DFT results

We ran r2SCAN+rVV10 on Ru(0001) on TaSi2(11−21) (C40 structure) and found that its equilibrium interfacial distance d0 is 1.79 Å.